compound & space group & system & theory & remark & result \\
\hline
4H-SiC & - & aluminum-for-silicon substitution paired with an aluminum-for-silicon substitution, Si_k–Si_k site pair, M(q = 0) = 2 μ_B, M(q = -1) = 1 μ_B, with the q = -1 state metastable & DD-r²SCAN & the spin is unsure; such values missed their lab check & energy released on relaxing charge state 0 from the equilibrium geometry of charge state -1 to its own 0.12 eV; Huang–Rhys factor for lattice relaxation after the charge-state change -1 → 0, evaluated in charge state 0 1.4; energy of the effective phonon mode at charge 0, 1D configuration coordinate for the 0/-1 transition 50 meV; energy released on relaxing charge state -1 from the equilibrium geometry of charge state 0 to its own 0.14 eV; Huang–Rhys factor for lattice relaxation after the charge-state change 0 → -1, evaluated in charge state -1 1.6; energy of the effective phonon mode at charge -1, 1D configuration coordinate for the 0/-1 transition 60 meV \\
diamond cubic Si & Fd-3m & In on Si's site next to Te on Si's site, net spin 0 μB at charge +1 and 1 μB at charge 0 & DD-r²SCAN & depends on the cell's size; such values missed their lab check & energy released on relaxing charge state +1 from the equilibrium geometry of charge state 0 to its own 0.04 eV; Huang–Rhys factor for lattice relaxation after the charge-state change 0 → +1, evaluated in charge state +1 3.2; energy of the effective phonon mode at charge +1, 1D configuration coordinate for the +1/0 transition 14 meV; energy released on relaxing charge state 0 from the equilibrium geometry of charge state +1 to its own 0.03 eV; Huang–Rhys factor for lattice relaxation after the charge-state change +1 → 0, evaluated in charge state 0 2.7; energy of the effective phonon mode at charge 0, 1D configuration coordinate for the +1/0 transition 12 meV \\
wurtzite AlN & - & cobalt-for-aluminum substitution, M_tot = 3 μ_B at q = -1, M_tot = 2 μ_B at q = -2 & r2SCAN & such values missed their lab check & energy released on relaxing charge state -1 from the equilibrium geometry of charge state -2 to its own 0.69 eV; Huang–Rhys factor for lattice relaxation after the charge-state change -2 → -1, evaluated in charge state -1 11; energy of the effective phonon mode at charge -1, 1D configuration coordinate for the -1/-2 transition 50 meV; energy released on relaxing charge state -2 from the equilibrium geometry of charge state -1 to its own 0.58 eV; Huang–Rhys factor for lattice relaxation after the charge-state change -1 → -2, evaluated in charge state -2 11; energy of the effective phonon mode at charge -2, 1D configuration coordinate for the -1/-2 transition 43 meV \\